Computed values

Within MS0, rhombohedral HfOI$_{2}$ (R3m, #160) is found to have a calculated smallest valence-to-conduction band gap at the same k-point of 1.378 eV. hexagonal NbW$_{3}$Se$_{6}$Te$_{2}$ (P$\bar{6}$m2, #187) was studied in PBEsol+DMFT, where its largest screened d-shell local moment in the paramagnetic phase equals 0.270 μB, its highest instantaneous on-site magnetic moment of the d electrons equals 1.755 μB and its quasiparticle mass renormalisation equals 1.129. orthorhombic NbNiPt (Pma2, #28) was studied in DFT (LDA), where its calculated E$_{g}$ equals 0.0 eV. rhombohedral Ta$_{3}$Cr$_{3}$Ge$_{2}$ (R32, #155) was studied in DFT-r2SCAN, where its average volume per atom equals 14 Å^3/atom.